PBEsol run on Ca2TiSnO6 (space group Fm-3m) finished: ω_max(Γ) of the simulation cell = 871.2 cm^-1